Br2H6N2Sn (C2/m, monoclinic) was studied in r²SCAN+rVV10, where its computed minimum direct band gap equals 1.23 eV.